Computed values

## *RuHCl(CO)3 → *RuCl(CO)3 + *H on the Al/Ru-terminated RuAl(110) facet
rev-vdW-DF2 results
remark: this method missed its lab check
activation barrier from the adsorbed reactant: 0.12 eV

## amorphous Si3N4 with 4.3 NH2 and 4.3 NH per nm², etch step (*N)SiF3 + HF(g) + NH3(g) → *NH + NH3(g) + SiF4(g) (HF breaking the last Si-N back bond, with NH3 as the proton's relay; once the site has reacted with 2 HF), at the Si that starts bonded to F at 1.58, F at 1.58, F at 1.58 and N at 1.67 Å, whose 1.67 Å bond breaks, 1.16 nm² cell
HSE06-D3(BJ)//r2SCAN+rVV10 results
remark: not checked against measurements; one patch of a glass that a learned potential made; one site of one small amorphous model; the surface is metastable, as it has a lower form
co-adsorption energy of both molecules before reaction (negative if bound): -1.27 eV

## amorphous indium zinc oxide with an atomic In:Zn ratio of 1:5, Zn atom (bonded to 4 O; 3.63 Å from the defect) at an O vacancy (charge +2; the missing O was bonded to 3 In and 1 Zn; nearest metals In at 2.3 Å, In at 2.4 Å, In at 2.7 Å, Zn at 2.8 Å and Zn at 3.2 Å)
HSE06 on r2SCAN geometries results
remark: such values missed their lab check; a learned potential made the glass; the sign means little, as η is near 1
quadrupole coupling C_Q of ⁶⁷Zn: -11.0 MHz

## amorphous La2Hf2O7 with one added Ru atom, defect charge 0, energetically preferred site of each cell, arithmetic mean over cells
r²SCAN results
remark: not checked against measurements; a learned potential made the glass
solution energy (against bulk Ru): 2.91 eV
solution energy (against a free Ru atom): -3.37 eV

## ALD surface step CH3OH* + Cl* → CH3O* + HCl* on Mo(110) with 5.3 nm⁻² of preadsorbed Cl, surface cell area 1.12 nm²
rev-vdW-DF2 results
remark: this method missed its lab check on clean surfaces' barriers; an adsorbed state may be short-lived; the layer rearranges into a higher form than its reference, and a lower one may exist
reverse activation barrier from the separately adsorbed products: 0.23 eV

## amorphous In-Ga-Zn oxide (In:Ga:Zn = 2:1:3), Zn atom (bonded to 4 O; 3.97 Å from the defect) at an O vacancy holding two H (charge 0; as two H on metals; the missing O was bonded to 3 In and 1 Zn; nearest metals In at 2.0 Å, In at 2.1 Å, Zn at 2.5 Å, In at 2.6 Å and Zn at 3.2 Å)
LAK on r2SCAN geometries results
remark: such values missed their lab check; a learned potential made the glass
quadrupole coupling C_Q of ⁶⁷Zn: -26.4 MHz

## gas-phase ligand-exchange reaction SiHCl2CH2CH3 + Zn(C2H5)2 → SiHCl(CH2CH3)2 + Zn(C2H5)Cl
ωB97X-D3(BJ) results
Si-C distance (new bond in the first product): 1.86 Å
Si-C Mayer bond order (new bond in the first product): 1.09
Hirshfeld charge on the Si in the first product: 0.36 e
Zn-Cl distance (new bond in the second product): 2.11 Å
Zn-Cl Mayer bond order (new bond in the second product): 1.02
Hirshfeld charge on the Zn in the second product: 0.50 e

## pyridine adsorbed on fluorinated bixbyite Y2O3(111), with 9.3 F per nm², intact molecule, surface coverage 0.52 nm^-2
HSE06-D3//r2SCAN+rVV10 results
remark: not checked against measurements; one of several forms of this termination
adsorption energy (negative if bound): -1.15 eV

## beta-gallium sesquioxide (space group C2/m), Cl–Zn complex (ClO–ZnGa), charge +1, spin 1/2, on the Ga site with 4 O at a mean 1.84 Å and the O site with 3 Ga at a mean 1.91 Å, about C1 symmetry, nucleus: Ga with 4 O at 1.81 to 1.89 Å, 3.26 Å from the atom with the most spin
PBEsol on HSE06 geometries results
remark: the sign means little, as η is near 1
quadrupole coupling eQVzz/h of ⁶⁹Ga: -24.4 MHz

## SiO2(101) surface (α-cristobalite) bearing 4.9 OH/nm² as single silanols, reaction O-H* + SbBr3 → O-SbBr2* + HBr (first ligand exchange), 1.63 nm² surface cell
transition-state theory on rev-vdW-DF2//r2SCAN+rVV10 results
remark: r2SCAN+rVV10 missed its lab check on barriers; a higher saddle may lie on the way; the products lie above the transition state
log10 of the rate constant of crossing the barrier in s⁻¹ (from the adsorbed state, 300 °C): 6.6
log10 of the rate constant of crossing the barrier in s⁻¹ (from the adsorbed state, 400 °C): 7.5

## HfSiO4 (hafnium(IV) silicate) (space group I41/amd), Si on the Hf site (SiHf), net spin moment: 1 μB for charge +1, 0 μB for charge 0
HSE results
remark: the same atoms are lower as another defect; such values missed their lab check
emission width at 0 K (electron capture at charge +1): 0.61 eV

## HfZrO4 (hafnium zirconate) (space group Pc), substitutional Ta on the Hf site (TaHf), polar orthorhombic phase, Hf and Zr in alternate (001) planes, charge 0, spin 1/2, about C1 symmetry, nucleus: Ta with 7 O at 2.03 to 2.27 Å, part of the defect and with the most spin
DD-PBE0 on HSE06 geometries results
remark: transition-metal guests' couplings missed their lab check; the orbital term is left out, and may be large; the isotropic part lacks core polarization
axial ¹⁸¹Ta hyperfine coupling b (A∥ = a + 2b): -75.5 MHz

## breaking of the Si-N bond of Si(NH2)2-NH in the cyclic cluster Si(NH2)2NH(SiH2NH)3 (Si3N4 model) by the F⁻ anion in aqueous medium, 3 additional explicit water molecules, 1 M etchant, associative mechanism
PBE0-D3(BJ)/SMD//B3LYP-D4 results
remark: this method missed its lab check
Gibbs energy of the third transition state relative to the separated reactants (Si-N breaks, 25 °C): 85.4 kJ/mol
Gibbs energy of the product complex relative to the separated reactants (25 °C): 10.2 kJ/mol

## monoclinic (P21/c) HfO2 with Ca on 3.12% of the cation sites and Ta on 6.25% of the cation sites, stress-free, one quasi-random Hf29Ta2CaO64 cell
HSE06 on r2SCAN+rVV10 geometries results
remark: not checked against measurements
highest filled level relative to the polar Pca21 phase's (aligned at the anions): 0.01 eV
lowest empty level relative to the polar Pca21 phase's (aligned at the anions): -0.06 eV

## bare Cu(111) surface, surface Cu atom (bonded to 9 Cu, and to B of the adsorbate; level with the adsorbate-free surface's top heavy atom; one of 2 alike) beside the adsorbed product of the step BH3 → BH2* + H*, adsorbate coverage of 1.14 per nm²
PBEsol ΔSCF on r2SCAN+rVV10 geometries results
remark: its lab check passed, but had no case like this; the product may have lower forms
core-level Cu 2p3/2 binding energy (from the Fermi level, calibrated to one measured line): 932.83 eV
core-level Cu 2p3/2 binding-energy shift (relative to the substrate's own line): 0.02 eV

## a-HfO2 on a-In3GaZn2O8, interstitial O (charge -2; 2.7 Å into the amorphous HfO2 from the interface; nearest its centre are O at 0.0 Å, Hf at 2.1 Å and Hf at 2.1 Å) in a stack
PBEsol on HSE06 geometries results
remark: atoms' shifts narrowly missed their lab check; one small model of the interface; includes a wider rearrangement of the stack; atoms move off their sites
initial-state Hf 4f binding-energy shift caused by the defect (mean over 2 atoms 2.1 Å from the defect's centre): -0.38 eV
initial-state Hf 4f binding-energy shift caused by the defect (one atom 2.3 Å from the defect's centre): -0.66 eV
initial-state O 1s binding-energy shift caused by the defect (one atom 2.6 Å from the defect's centre, the lower in value of 2 sorts there): -0.47 eV
initial-state O 1s binding-energy shift caused by the defect (one atom 2.6 Å from the defect's centre, the higher in value of 2 sorts there): -0.31 eV
initial-state O 1s binding-energy shift caused by the defect (one atom 2.7 Å from the defect's centre, the lower in value of 2 sorts there): -0.87 eV
initial-state O 1s binding-energy shift caused by the defect (one atom 2.7 Å from the defect's centre, the higher in value of 2 sorts there): -0.42 eV

## HfN (hafnium(III) nitride) (space group Fm-3m), self-supporting film (orientation (100), thickness 0.68 nm), 3 atomic layers thick, [001] transport direction, T = 300 K
RPBE on rescaled r2SCAN geometries results
remark: not checked against measurements
ballistic conductance per width: 7.70 G₀/nm
ballistic conductance per cross-sectional area: 0.873 ×10¹⁵ S/m²
ratio to the bulk's ballistic conductance per area: 0.838
ratio to the bulk's conductivity (at the same constant relaxation time): 0.692

## amorphous indium gallium oxide with an atomic In:Ga ratio of 3:1, O atom (bonded to 3 In; 3.10 Å from the defect) at an O vacancy holding two H (charge 0; as two H on metals; the missing O was bonded to 3 In and 1 Ga; nearest metals In at 2.1 Å, Ga at 2.2 Å, In at 2.3 Å, In at 2.4 Å and In at 3.3 Å)
r²SCAN results
remark: such values missed their lab check; a learned potential made the glass
quadrupole coupling C_Q of ¹⁷O: 4.86 MHz
field-gradient asymmetry η: 0.75

## a single In adatom at a B step (with a triangular microfacet) of Pd(111)
RPBE results
remark: the slab's magnetism may be an artefact
energy at the step's foot relative to the terrace: -0.537 eV

## CH2CHCH/IrAl(110) adsorption system (Al/Ir-terminated, 5.9 Al(CH3)/nm² preadsorbed), surface cell area 1.02 nm²
r2SCAN+rVV10//rev-vdW-DF2 results
remark: the same calculation in rev-vdW-DF2 missed its lab check on clean surfaces
formation energy (against CH4(g) and H2(g)): 4.42 eV
change in adsorption energy from the clean surface (positive if weaker): 1.37 eV

## Br_Ni defect 4.3 Å beneath the Al-terminated (100) surface of NiAl
RPBE on rescaled rev-vdW-DF2 geometries results
remark: the same calculation in rev-vdW-DF2 missed its lab check on pure metals; the clean slab may be magnetic; run without spin, though it may be magnetic
substitution energy (Br taken from gaseous HBr minus ½ H2, Ni returned to ferromagnetic solid Ni): 5.15 eV

## tetragonal rutile tin(IV) oxide, N–Zn complex (NO–ZnSn), charge 0, spin 1/2, about C1 symmetry, nucleus: Sn with 6 O at 2.00 to 2.09 Å, 4.67 Å from the atom with the most spin
HSE results
net spin on the atom (in its Voronoi cell): 0.000 electrons

## amorphous InGaZnO4 with 6.9 OH per nm², band of the W-F stretch of F bonded to W (the lower in wavenumber of 2 such; one mode per cell) at the reacting site after the step O-H* + O-WF5* → (O)2WF4* + HF (earlier: WF6 binds at O-H and loses F as HF), 1.2 nm² cell
r2SCAN+rVV10 results
remark: one small patch, and a learned potential made the glass; the product may have lower forms
mean length of the stretching bonds: 1.907 Å
Cartesian force constant between the bond's two atoms (along the bond): 17.6 eV/Å²
share of the named motion in the band: 79 %

## Si (elemental silicon), O substitutional (OSi), net spin moment: 0 μB for charge 0, 1 μB for charge -1
HSE results
remark: it has rearranged away from the named sites; such values missed their lab check
emission width at 0 K (hole capture at charge -1): 0.10 eV